DFT results

compound, symmetry, case, method, remark, result
molybdenum disilicide, "I4/mmm, tetragonal", "(001) cleavage with V replacing Mo atoms at the fracture plane, C11b structure, V sheet of 2.44 nm⁻² or 1 per 4 primitive surface cells, uncharged cell, fracture plane between atomic layers spaced 1.33 Å, Si outermost on each face", DFT (r2SCAN), -, cohesive stress at a rigid separation of 0.25 Å 26.6 GPa; cohesive stress at a rigid separation of 0.45 Å 33.6 GPa; cohesive stress at a rigid separation of 0.58 Å 34.5 GPa; cohesive stress at a rigid separation of 0.65 Å 34.3 GPa; cohesive stress at a rigid separation of 0.9 Å 31.1 GPa; cohesive stress at a rigid separation of 1.4 Å 19.0 GPa
Au1 Cu3, "Pm-3m, cubic", "mode I cleavage on (111), L12, cleavage-plane spacing 2.16 Å, symmetric Cu/Au mixed termination", DFT (r2SCAN), -, cohesive stress at a rigid separation of 1.05 Å 12.9 GPa; cohesive stress at a rigid separation of 1.4 Å 9.58 GPa; cohesive stress at a rigid separation of 1.9 Å 5.10 GPa; cohesive stress at a rigid separation of 2.6 Å 2.18 GPa; cohesive stress at a rigid separation of 3.6 Å 0.51 GPa
SiC, P63mc, "cleavage on the (10-10) plane, wurtzite structure, cut between atomic planes 1.77 Å apart, with Si and C outermost on both sides", DFT (r2SCAN), -, cohesive stress at a rigid separation of 1.05 Å 38.8 GPa; cohesive stress at a rigid separation of 1.4 Å 21.2 GPa; cohesive stress at a rigid separation of 1.9 Å 7.00 GPa; cohesive stress at a rigid separation of 2.6 Å 1.99 GPa; cohesive stress at a rigid separation of 3.6 Å 0.49 GPa
iridium, "Fm-3m, cubic", "cleavage fracture along a (111) sheet of H_i defects, 7.82 H atoms/nm² (1 per 2 primitive surface cells), charge-neutral supercell, cleaved between atomic layers 2.22 Å apart", DFT (r2SCAN), -, cohesive stress at a rigid separation of 0.25 Å 27.8 GPa; cohesive stress at a rigid separation of 0.39 Å 30.4 GPa; cohesive stress at a rigid separation of 0.45 Å 30.0 GPa; cohesive stress at a rigid separation of 0.65 Å 25.8 GPa; cohesive stress at a rigid separation of 0.9 Å 18.8 GPa; cohesive stress at a rigid separation of 1.4 Å 8.57 GPa
cobalt disilicide, "Fm-3m, cubic", "decohesion at a (111) layer of nickel atoms substituting for cobalt, fluorite lattice, Ni sheet at 2.05 per nm² = 1 per 4 2D primitive cells, neutral cell, interplanar spacing at the cut 1.53 Å, Si termination on both cleaved faces", DFT (r2SCAN), -, cohesive stress at a rigid separation of 0.25 Å 26.9 GPa; cohesive stress at a rigid separation of 0.45 Å 30.4 GPa; cohesive stress at a rigid separation of 0.65 Å 27.5 GPa; cohesive stress at a rigid separation of 0.9 Å 21.7 GPa; cohesive stress at a rigid separation of 1.4 Å 8.56 GPa; cohesive stress at a rigid separation of 2.2 Å 1.99 GPa
hafnium, "P63/mmc, hexagonal", "mode I cleavage on (11-20), interlayer spacing 1.60 Å at the cleavage plane", DFT (r2SCAN), r2SCAN probably overstates the clean faces' magnetism, cohesive stress at a rigid separation of 1.4 Å 17.3 GPa; cohesive stress at a rigid separation of 1.9 Å 12.2 GPa; cohesive stress at a rigid separation of 2.6 Å 6.53 GPa; cohesive stress at a rigid separation of 3.6 Å 2.41 GPa
copper, "Fm-3m, cubic", "decohesion at a (111) layer of bismuth atoms substituting for copper, 9.04 Bi atoms/nm² (1 per 2 primitive surface cells), charge-neutral supercell, cleaved between atomic layers 2.06 Å apart", DFT (r2SCAN), the guests by themselves already part the crystal, cohesive stress at a rigid separation of 2.2 Å 1.38 GPa
BP, F-43m, "cleavage on the (111) plane, cut between atomic planes 1.96 Å apart, with B outermost on one side and P on the other", DFT (r2SCAN), -, cohesive stress at a rigid separation of 1.05 Å 31.6 GPa; cohesive stress at a rigid separation of 1.4 Å 21.2 GPa; cohesive stress at a rigid separation of 1.9 Å 10.0 GPa; cohesive stress at a rigid separation of 2.6 Å 2.58 GPa; cohesive stress at a rigid separation of 3.6 Å 0.32 GPa
Pt3 Ti1, "Pm-3m, cubic", "mode I cleavage on (111), L12, cleavage-plane spacing 2.26 Å, symmetric Pt/Ti mixed termination", DFT (r2SCAN), -, cohesive stress at a rigid separation of 0.15 Å 18.2 GPa; cohesive stress at a rigid separation of 0.3 Å 27.2 GPa; cohesive stress at a rigid separation of 0.45 Å 30.4 GPa; cohesive stress at a rigid separation of 0.5 Å 30.6 GPa; cohesive stress at a rigid separation of 0.6 Å 30.1 GPa; cohesive stress at a rigid separation of 0.8 Å 27.0 GPa
cobalt, "P63/mmc, hexagonal", "mode I cleavage on (11-20), interlayer spacing 1.23 Å at the cleavage plane", DFT-PBEsol, -, cohesive stress at a rigid separation of 1.05 Å 29.1 GPa; cohesive stress at a rigid separation of 1.4 Å 22.2 GPa; cohesive stress at a rigid separation of 1.9 Å 13.9 GPa; cohesive stress at a rigid separation of 2.6 Å 6.05 GPa; cohesive stress at a rigid separation of 3.6 Å 1.42 GPa
VAl3, I4/mmm, "cleavage on the (101) plane, D022 structure, cut between atomic planes 0.85 Å apart, with Al outermost on both sides", DFT (r2SCAN), r2SCAN probably overstates the clean faces' magnetism, cohesive stress at a rigid separation of 0.15 Å 12.9 GPa; cohesive stress at a rigid separation of 0.3 Å 21.1 GPa; cohesive stress at a rigid separation of 0.45 Å 25.8 GPa; cohesive stress at a rigid separation of 0.6 Å 27.5 GPa; cohesive stress at a rigid separation of 0.8 Å 26.3 GPa; cohesive stress at a rigid separation of 1.05 Å 22.5 GPa
Al1 N1 Ti2, "P63/mmc, hexagonal", "mode I cleavage on (0001), MAX phase, fracture between planes separated by 2.24 Å, exposing Ti on one face and Al on the other", DFT (r2SCAN), r2SCAN probably overstates the clean faces' magnetism, cohesive stress at a rigid separation of 0.15 Å 13.1 GPa; cohesive stress at a rigid separation of 0.3 Å 21.6 GPa; cohesive stress at a rigid separation of 0.45 Å 26.4 GPa; cohesive stress at a rigid separation of 0.6 Å 28.6 GPa; cohesive stress at a rigid separation of 0.7 Å 29.0 GPa; cohesive stress at a rigid separation of 0.8 Å 28.6 GPa
titanium nitride, "Fm-3m, cubic", "decohesion at a (100) layer of hafnium atoms substituting for titanium, areal density of Hf 2.79 per nm² (1 every 4 planar primitive cells), neutral cell, cut across a 2.12 Å interlayer gap, mixed Ti/N termination on each face", DFT (r2SCAN), -, cohesive stress at a rigid separation of 0.25 Å 27.9 GPa; cohesive stress at a rigid separation of 0.38 Å 30.2 GPa; cohesive stress at a rigid separation of 0.45 Å 29.9 GPa; cohesive stress at a rigid separation of 0.65 Å 25.7 GPa; cohesive stress at a rigid separation of 0.9 Å 18.6 GPa; cohesive stress at a rigid separation of 1.4 Å 7.44 GPa
cadmium sulfide, "F-43m, cubic", "mode I cleavage on (111), cleavage between adjacent Cd and S planes spaced 2.54 Å apart", DFT (r2SCAN), -, cohesive stress at a rigid separation of 0.15 Å 6.88 GPa; cohesive stress at a rigid separation of 0.3 Å 10.5 GPa; cohesive stress at a rigid separation of 0.45 Å 12.1 GPa; cohesive stress at a rigid separation of 0.6 Å 12.6 GPa; cohesive stress at a rigid separation of 0.8 Å 12.2 GPa; cohesive stress at a rigid separation of 1.05 Å 10.8 GPa
hafnium disilicide, "Cmcm, orthorhombic", "mode I cleavage on (110), C49-type, c < a < b, cut at a 0.70 Å plane spacing, symmetric Si termination", DFT (r2SCAN), r2SCAN probably overstates the clean faces' magnetism, cohesive stress at a rigid separation of 1.4 Å 16.2 GPa; cohesive stress at a rigid separation of 1.9 Å 9.47 GPa; cohesive stress at a rigid separation of 2.6 Å 3.22 GPa; cohesive stress at a rigid separation of 3.6 Å 0.90 GPa
ruthenium, "Fm-3m, cubic", "mode I cleavage on (311), interlayer spacing 1.14 Å at the cleavage plane", DFT (r2SCAN), r2SCAN probably overstates the clean faces' magnetism, cohesive stress at a rigid separation of 0.15 Å 21.2 GPa; cohesive stress at a rigid separation of 0.3 Å 33.0 GPa; cohesive stress at a rigid separation of 0.45 Å 38.4 GPa; cohesive stress at a rigid separation of 0.6 Å 39.8 GPa; cohesive stress at a rigid separation of 0.8 Å 38.3 GPa; cohesive stress at a rigid separation of 1.05 Å 33.5 GPa
indium arsenide, "F-43m, cubic", "mode I cleavage on (100), cleavage between adjacent In and As planes spaced 1.53 Å apart", DFT (r2SCAN), -, cohesive stress at a rigid separation of 0.15 Å 6.46 GPa; cohesive stress at a rigid separation of 0.3 Å 11.5 GPa; cohesive stress at a rigid separation of 0.45 Å 15.5 GPa; cohesive stress at a rigid separation of 0.6 Å 18.1 GPa; cohesive stress at a rigid separation of 0.8 Å 19.5 GPa; cohesive stress at a rigid separation of 1.05 Å 17.7 GPa
Ir3 Ta1, "Pm-3m, cubic", "mode I cleavage on (111), L12, cleavage-plane spacing 2.25 Å, symmetric Ir/Ta mixed termination", DFT (r2SCAN), -, cohesive stress at a rigid separation of 1.05 Å 31.3 GPa; cohesive stress at a rigid separation of 1.4 Å 20.7 GPa; cohesive stress at a rigid separation of 1.9 Å 10.5 GPa; cohesive stress at a rigid separation of 2.6 Å 3.65 GPa; cohesive stress at a rigid separation of 3.6 Å 0.80 GPa
InP, F-43m, "cleavage on the (111) plane, cut between atomic planes 2.56 Å apart, with In outermost on one side and P on the other", DFT (r2SCAN), -, cohesive stress at a rigid separation of 1.4 Å 10.8 GPa; cohesive stress at a rigid separation of 1.9 Å 5.68 GPa; cohesive stress at a rigid separation of 2.6 Å 2.15 GPa; cohesive stress at a rigid separation of 3.6 Å 0.38 GPa